DFT results

[DD-PBE0 on HSE06 geometries] c-boron nitride, vacancy–H defect pair (V_N–H_i), charge +1, spin 1/2, about C3v symmetry, nucleus: N with 4 B at 1.54 to 1.56 Å, 2.21 Å from the atom with the most spin, mean of 3 alike: isotropic ¹⁴N hyperfine coupling a = 4.14 MHz, axial ¹⁴N hyperfine coupling b (A∥ = a + 2b) = 0.97 MHz, net spin on the atom (in its Voronoi cell) = 0.012 electrons
[PBEsol on HSE06 geometries] wurtzite gallium nitride, W-on-Ga substitution (W_Ga), charge +2, spin 1/2, about Cs symmetry, nucleus: N with 1 W at 1.94 Å and 3 Ga at 2.03 Å, 1.94 Å from the atom with the most spin: isotropic ¹⁴N hyperfine coupling a = -2.43 MHz, axial ¹⁴N hyperfine coupling b (A∥ = a + 2b) = 2.35 MHz, quadrupole coupling eQVzz/h of ¹⁴N = 0.72 MHz, net spin on the atom (in its Voronoi cell) = 0.057 electrons
[PBEsol on HSE06 geometries] β-Si3N4 (P63/m), C on Si's site next to Hf on Si's site, charge +1, spin 1/2, about C1 symmetry, nucleus: N with 3 Si at 1.74 to 1.75 Å, 2.89 Å from the atom with the most spin: isotropic ¹⁴N hyperfine coupling a = 3.43 MHz, axial ¹⁴N hyperfine coupling b (A∥ = a + 2b) = 3.44 MHz, quadrupole coupling eQVzz/h of ¹⁴N = -1.67 MHz, net spin on the atom (in its Voronoi cell) = 0.064 electrons
[DD-PBE0 on HSE06 geometries] wurtzite AlN (P63mc), Ca on Al's site next to Ga on Al's site, charge 0, spin 1/2, about C1 symmetry, nucleus: N with 2 Al at 1.90 to 1.93 Å, 1 Ga at 1.95 Å and 1 Ca at 2.22 Å, with the most spin: isotropic ¹⁴N hyperfine coupling a = 24.5 MHz, axial ¹⁴N hyperfine coupling b (A∥ = a + 2b) = 36.0 MHz, quadrupole coupling eQVzz/h of ¹⁴N = 4.77 MHz, net spin on the atom (in its Voronoi cell) = 0.756 electrons
[r²SCAN on HSE06 geometries] sinoite (disilicon dinitride oxide), B–O defect pair (B_Si–O_N), charge +1, spin 1/2, about C1 symmetry, nucleus: N with 3 Si at 1.70 to 1.75 Å, 2.72 Å from the atom with the most spin (remark: in a test radical the isotropic part was over 25% off the all-electron value): isotropic ¹⁴N hyperfine coupling a = 6.30 MHz, axial ¹⁴N hyperfine coupling b (A∥ = a + 2b) = 3.44 MHz